First-principles data

PBE0 run on zinc monoxide (ZnO), complex formed by gallium incorporated on the zinc sublattice and magnesium incorporated on the zinc sublattice (Ga_Zn–Mg_Zn) finished: pair binding energy ((Ga_Zn–Mg_Zn)⁺ formed from Ga_Zn⁺ + Mg_Zn⁰, positive if bound) = -0.01 eV
r²SCAN+rVV10 run on VTe3 (space group Cmcm) finished: calculated E_gap = 0.00 eV
r2SCAN run on Tl2AlF5 (space group Cmcm), (110) slab, outermost layer a half-occupied layer of Tl, subsurface 2 F finished: half the trace of the surface stress tensor (tensile positive) = 0.5 N/m
r2SCAN run on HfFeSi (space group Pnma), (001) slab, outermost layer Hf, subsurface Si finished: surface energy = 2.64 J/m^2
r²SCAN with HSE06 band edges run on cubic perovskite barium metastannate, dysprosium incorporated on the barium sublattice (Dy_Ba), in the growth limit that most favours this defect (remark: further charges may be stable) finished: formation energy for E_F in the middle of the band gap = -0.10 eV
r²SCAN+rVV10 with HSE06 band edges run on Ba3TiS5 (space group I4/mcm), sulfur vacancy defect (Vac_S), 4c site (0, 0, 0), most favorable growth conditions for this defect (remark: further charges may be stable) finished: formation energy for E_F in the middle of the band gap = 0.01 eV
r²SCAN+rVV10 run on Au(SeO3)Cl (space group P-1) finished: 1L electron affinity = 5.44 eV, overall nucleus-to-nucleus thickness of the 2D sheet = 3.41 Å, bulk layer spacing d = 4.16 Å, shortest interatomic distance between layers = 2.78 Å
r²SCAN+U+rVV10 run on C8H16Mn3N6O16 (space group P-1), (110) surface, ending in half a plane of H over half a plane of H and OH finished: half the trace of the surface stress tensor (tensile positive) = 0.4 N/m
r²SCAN+rVV10 with HSE06 band edges run on InSiSe3 (space group C2/m), hydrogen interstitial defect (H_i), in the growth limit that most favours this defect finished: formation energy for E_F in the middle of the band gap = 1.55 eV
r2SCAN run on c-boron nitride, complex formed by carbon incorporated on the boron sublattice and a nitrogen vacancy defect (C_B–Vac_N) (remark: C_B–v_N can rearrange into a lower defect; v_N can rearrange into a lower defect) finished: pair binding energy ((C_B–Vac_N)²⁺ formed from C_B⁺ + Vac_N⁺, positive if bound) = 0.02 eV, pair binding energy ((C_B–Vac_N)⁺ formed from C_B⁺ + Vac_N⁰, positive if bound) = 2.04 eV, pair binding energy ((C_B–Vac_N)⁰ formed from C_B⁺ + Vac_N⁻, positive if bound) = 2.97 eV
r2SCAN run on Y4IrIn (space group F-43m), neutral indium vacancy defect (Vac_In), In-rich limit finished: defect formation energy without geometry optimisation = 2.70 eV
r²SCAN with HSE06 band edges run on Y4Ti3GeO14 (space group R-3m), niobium incorporated on the titanium sublattice (Nb_Ti) finished: FWHM at 300 K of the luminescence from hole capture by a centre of charge 0 = 0.63 eV
RPA+ on HSE06's orbitals run on indium gallium zinc oxide (InGaZnO4), Ag_i migration, ordered crystalline, 2+ charge state, unpaired electrons: 1 (remark: In r2SCAN a form with the displaced host atom further from the guest, or the host further rearranged, lies up to 0.2 eV below the lowest compact form; this method missed its lab check) finished: migration energy along the [0 1 0] direction = 0.68 eV
HSE06 run on GaSb0.622P0.378 (space group F-43m), random substitutional alloy finished: calculated E_gap = 1.14 eV
r2SCAN run on LaIrIn4 (space group Cmcm), (010) slab, outermost layer a half-occupied layer of In, subsurface In finished: surface energy = 0.98 J/m^2
r2SCAN run on CoPd3 (space group P4/mmm), (001) surface, ending in Pd over Co finished: E_vac − E_F = 4.74 eV